Calculated properties

1. TaV3C2N2 (space group P3m1): rev-vdW-DF2 (remark: doubtful: it includes the strain energy of another functional's geometry) E$_{form}$ -0.70 eV per atom
2. In$_2$AlGaP$_2$Sb$_2$ (space group Cm): DFT (LDA) E$_{form}$ -0.19 eV per atom
3. NaCdAs (space group F-43m): DFT-HSE06 E$_{form}$ -0.43 eV per atom
4. Rh2CuSi2 (space group P4/mbm): DFT (LDA) E$_{form}$ -0.59 eV per atom
5. AgCuGa$_2$Te$_3$S (space group Cm): WC (remark: doubtful: it includes the strain energy of another functional's geometry) E$_{form}$ -0.28 eV per atom
6. La2InSn3Al4 (space group Amm2): rMS-RPBEl E$_{form}$ -0.26 eV per atom
7. BIn$_3$N$_3$P (space group Amm2): r2SCAN+rVV10 E$_{form}$ -0.17 eV per atom
8. BaCd$_2$ (space group Fd$\bar{3}$m): DFT-r2SCAN E$_{form}$ -0.31 eV per atom
9. CsKAsH (space group P3m1): BEEF-vdW E$_{form}$ -0.31 eV per atom
10. CsH$_2$I (space group Pmmn): DFT-r2SCAN (remark: doubtful: it includes the strain energy of another functional's geometry) E$_{form}$ -0.94 eV per atom
11. B2NP (space group P-4m2): PET-OMat-S (machine-learned potential) E$_{form}$ -0.39 eV per atom
12. Cd$_4$Te$_3$Se (space group Amm2): DFT-PBEsol E$_{form}$ -0.38 eV per atom
13. Pb$_2$Nb$_2$O$_7$ (space group Cmc2$_1$): DFT-PBEsol E$_{form}$ -2.21 eV per atom
14. InGa4As3NSb (space group Cm): DFT-PBEsol E$_{form}$ -0.18 eV per atom
15. CoIrPt$_8$ (space group P4/m): revTPSS (remark: doubtful: it includes the strain energy of another functional's geometry) E$_{form}$ 0.00 eV per atom
16. CsRb2Au3As2 (space group R-3m): MS0 E$_{form}$ -0.58 eV per atom
17. HfSi5C6 (space group R3): LAK (remark: doubtful: it includes the strain energy of another functional's geometry) E$_{form}$ -0.21 eV per atom
18. TiMoSiC$_3$ (space group P3m1): DFT-PBEsol E$_{form}$ 0.09 eV per atom
19. AlB2-type ZrB$_2$ (space group P6/mmm): PET-MAD-S 1.6 (machine-learned potential) E$_{form}$ -1.07 eV per atom [experimental value: formation enthalpy -322.59 kJ/mol (298 K)]
20. SrLaAg2Si2 (space group P-3m1): r2SCAN+SOC E$_{form}$ -0.51 eV per atom
21. Sc$_6$Li$_2$CdGa$_3$ (space group Immm): PET-OMAD-S (machine-learned potential) E$_{form}$ -0.40 eV per atom
22. Rb$_5$KSOTe (space group P4mm): DFT-r2SCAN E$_{form}$ -1.10 eV per atom
23. Zn$_7$SeTe$_6$ (space group R3m): DFT-r2SCAN E$_{form}$ -0.59 eV per atom
24. Ir$_2$Rh$_3$Al$_5$ (space group P4/mmm): DFT-r2SCAN E$_{form}$ -1.12 eV per atom
25. Na$_2$Ca$_2$PAs (space group P4mm): DFT-PBEsol E$_{form}$ -0.72 eV per atom
26. CaMoN$_2$ (space group P6$_3$/mmc): DFT-PBEsol E$_{form}$ -1.12 eV per atom
27. LaIn$_4$AgS$_8$ (space group R3m): revTPSS (remark: doubtful: it includes the strain energy of another functional's geometry) E$_{form}$ -0.76 eV per atom
28. Sc$_3$Ru$_2$Tl (space group P4/mmm): SG4 E$_{form}$ -0.50 eV per atom
29. MgGeSb2 (space group I-42d): DFT-HSE06 E$_{form}$ -0.13 eV per atom
30. BaCd$_3$Sn$_2$O$_8$ (space group Pm): r2SCAN+D3(BJ) (remark: doubtful: it includes the strain energy of another functional's geometry) E$_{form}$ -1.79 eV per atom
31. Mg$_2$TaN$_3$ (space group Cmc2$_1$): optB88-vdW (remark: doubtful: it includes the strain energy of another functional's geometry) E$_{form}$ -1.32 eV per atom
32. Li$_4$IrO$_4$ (space group C2/m): vdW-DF-C09 (remark: not the ground state; doubtful: it includes the strain energy of another functional's geometry) E$_{form}$ -1.54 eV per atom